DFT results

We ran r2SCAN+rVV10 on a (11$\bar{2}$3) slab of rhombohedral Ti$_3$N$_2$ (No. 167) and found that its work function Φ is 4.0 eV.
We ran r²SCAN on a (100) slab of tetragonal Ti$_3$PdO (No. 140) and found that its work function Φ is 3.2 eV.
When the (210) surface of Y3AlC (Pm-3m) is calculated with r2SCAN+rVV10, the work function Φ is 3.1 eV.
Experiment gives NbB (Cmcm) a work function of 3.61 eV (298 K). When a (111) slab of CrB-type NbB (No. 63) is calculated with r2SCAN+rVV10, the work function Φ is 4.2 eV.
We ran r²SCAN on a (011) slab of orthorhombic Ba$_2$Zn$_3$Si (No. 69) and found that its work function Φ is 2.2 eV.
We ran PBEsol on the (112) surface of PbTe2 (I4/mcm) and found that its work function Φ is 4.2 eV.
When a (151) slab of orthorhombic Cu$_5$Si$_2$ (No. 63) is calculated with r²SCAN, the work function Φ is 4.7 eV.
We ran r²SCAN on a (100) slab of tetragonal MnNiAl$_2$ (No. 139) and found that its work function Φ is 4.6 eV.
When a (111) slab of tetragonal HfRh$_2$Au (No. 123) is calculated with r²SCAN, the work function Φ is 4.8 eV.
We ran r²SCAN on a (112) slab of tetragonal Sc$_2$Mn$_3$RhSi$_4$ (No. 115) and found that its work function Φ is 4.3 eV.
When the (01-13) surface of Ni5Al6 (P-3m1) (no spin) is calculated with r²SCAN, the work function Φ is 4.7 eV.
When the (111) surface of RbPd4S2 (P42/mnm) is calculated with r²SCAN, the work function Φ is 3.6 eV.